First-principles data

ZrTiSi (zirconium titanium silicide) [No. 139], under biaxial strain of +1.2% in the (001) plane | hybrid DFT (HSE06) | computed band gap E_g 0.00 eV
CO2 [No. 96] | HSE06@PBE | computed band gap E_g 9.02 eV
CdIn2GeSb2As2 [No. 42] | hybrid DFT (HSE06) | computed band gap E_g 0.20 eV
Al3AsSb2 [No. 119], -1.5% axial strain in the [001] direction | hybrid DFT (HSE06) | computed band gap E_g 1.60 eV